* γ′-Co4N, Ni substitutional on Co (12-fold site), 1/32 substitution: GGA-PBEsol density of states within about 0.4 eV of the Fermi level 1.194 states/eV per atom, spin polarisation near the Fermi level -68.30 %, net spin moment of the cell 48.06 μB, largest spin moment on one atom 1.942 μB
* Hf3InRh4 (space group R-3m, no. 166), neutral vacancy on the Hf sublattice (14-fold site), supercell size: 32 atoms: AM05 density of states within about 0.4 eV of the Fermi level 0.666 states/eV per atom
* AlCr2Fe (space group F-43m, no. 216), neutral vacancy on the Cr sublattice (next to 4 Cr and 4 Fe), supercell size: 32 atoms: GGA-PBEsol (remark: doubtful) density of states within about 0.4 eV of the Fermi level 0.924 states/eV per atom, spin polarisation near the Fermi level -47.73 %, net spin moment of the cell 13.44 μB, largest spin moment on one atom 1.742 μB
* Al5CoSc (space group P4/mmm, no. 123): HSE06 density of states within about 0.4 eV of the Fermi level 0.252 states/eV per atom
* Mo6TiV (space group P4/mmm, no. 123), W substitutional on vanadium, 1/4 substitution: HSE06 density of states within about 0.4 eV of the Fermi level 0.477 states/eV per atom
* GeSr4Zn3 (space group Pmm2, no. 25), neutral vacancy on the Zn sublattice (site 1 of 3), supercell size: 32 atoms: vdW-DF density of states within about 0.4 eV of the Fermi level 0.726 states/eV per atom
* Hf3Rh2Zr (space group P4mm, no. 99): GAM density of states within about 0.4 eV of the Fermi level 0.854 states/eV per atom
* Ag6InAl (space group P4/mmm), Pb substituting for Ag (next to 8 Ag, 2 Al and 2 In), 1 in 24: r2SCAN+SOC density of states within about 0.4 eV of the Fermi level 0.277 states/eV per atom